Y2Ga3Ge2 (C2/m)
functional: r2SCAN
bulk resistivity times mean free path along the axis where the product is largest: 21.7 ×10⁻¹⁶ Ω m²

hexagonal CaMgAg4 (P6/mmm, #191)
functional: r2SCAN
bulk resistivity times mean free path along the axis where the product is largest: 17.6 ×10⁻¹⁶ Ω m²

rhombohedral BaPtSn2 (R-3m, #166)
functional: r2SCAN
bulk resistivity times mean free path along the axis where the product is largest: 40.3 ×10⁻¹⁶ Ω m²

monoclinic GaSn5Te6 (C2/m, #12)
functional: r2SCAN+rVV10
bulk resistivity times mean free path along the axis where the product is largest: 29.8 ×10⁻¹⁶ Ω m²

tetragonal Fe3NiAl4 (P4/mmm, #123)
functional: r2SCAN
bulk resistivity times mean free path along the axis where the product is largest: 24.9 ×10⁻¹⁶ Ω m²
transport spin polarisation: 36 %

orthorhombic Nb2WO7F (Cmmm, #65)
functional: r2SCAN+U
bulk resistivity times mean free path along the axis where the product is largest: 245 ×10⁻¹⁶ Ω m²

tetragonal Ca2TiRh4As3 (P-4m2, #115)
functional: r2SCAN
bulk resistivity times mean free path along the axis where the product is largest: 39.2 ×10⁻¹⁶ Ω m²

orthorhombic Ti5Pd6Al (Immm, #71)
functional: r2SCAN
bulk resistivity times mean free path along the axis where the product is largest: 18.8 ×10⁻¹⁶ Ω m²
transport spin polarisation: -13 %

tetragonal ScRh4Ge6 (I-42m, #121)
functional: r2SCAN
bulk resistivity times mean free path along the axis where the product is largest: 33.5 ×10⁻¹⁶ Ω m²

orthorhombic Mg8Au2Ge (Immm, #71)
functional: r2SCAN
bulk resistivity times mean free path along the axis where the product is largest: 21.1 ×10⁻¹⁶ Ω m²

rhombohedral Y6AsO12 (R-3, #148)
functional: r2SCAN
bulk resistivity times mean free path along the axis where the product is largest: 123 ×10⁻¹⁶ Ω m²
transport spin polarisation: -100 %

MgZrIn6 (P4/mmm)
functional: r2SCAN
bulk resistivity times mean free path along the axis where the product is largest: 15.5 ×10⁻¹⁶ Ω m²

monoclinic Ta2V3W6 (C2/m, #12)
functional: r2SCAN
bulk resistivity times mean free path along the axis where the product is largest: 11.1 ×10⁻¹⁶ Ω m²
transport spin polarisation: 9 %

orthorhombic ZrPd4Pt (Cmmm, #65)
functional: r2SCAN
bulk resistivity times mean free path along the axis where the product is largest: 16.9 ×10⁻¹⁶ Ω m²

orthorhombic CaAg6Zn6 (Immm, #71)
functional: r2SCAN
bulk resistivity times mean free path along the axis where the product is largest: 13.2 ×10⁻¹⁶ Ω m²

tetragonal Sr2Ir4Ge3Sb (P-4m2, #115)
functional: r2SCAN
bulk resistivity times mean free path along the axis where the product is largest: 53.1 ×10⁻¹⁶ Ω m²